DFT results

| crystal | symmetry | case | method | remark | result |
|---|---|---|---|---|---|
| YAG (Y3Al5O12) | Ia-3d | Na on Y's site | DD-RSH-CAM | - | shortest Na–O bond length, q = +4 2.14 Å; displacement of Na from the lattice site in charge state +4 0.54 Å; shortest Na–O bond length, q = +3 2.18 Å; displacement of Na from the lattice site in charge state +3 0.52 Å; shortest Na–O bond length, q = +2 2.38 Å; displacement of Na from the lattice site in charge state +2 0.22 Å |
| OSG network (SiCOH) of composition Si27C18O45H54 with 1.5 silicon atoms per CH3 group | - | reaction Si-CH3 + HCl → Si-Cl + CH4 of one molecule with one Si-CH3 bond, one representative site, d(Si–C) = 1.85 Å, attacked Si bound to 3 O + 1 C, leaving C to 3 H + 1 Si, ∠Si–C–X = 108°, 112°, 113° | r²SCAN+rVV10 | not checked against measurements; the glass is a bond-switching model | initial-state energy (molecule next to the bond) referenced to the free gas and the bare glass -0.40 eV |
| S vacancy near the interface of amorphous Al2O3 on monolayer MoS2 | - | depth 1.5 Å in the MoS2 monolayer from interface 2, 3 Mo neighbours | TASK | one site in one model; shallow levels aren't counted; a nearby site is lower; a lower state of another sort isn't counted; a broken-symmetry spin state | energetically favored charge state with E_F at the top of the valence band of monolayer MoS2 1 e; energetically favored charge state for a Fermi energy at the bottom of the conduction band of single-layer MoS2 -1 e |
| MoSi2 | I4/mmm, No. 139 | Ti-on-Si substitution | PBEsol + defect scattering theory | not checked against measurements; only the initial slope, as a whole at.% may add far less | Tr(Δρ_0)/(3c) (c → 0) 15.8 μΩ cm per at.% |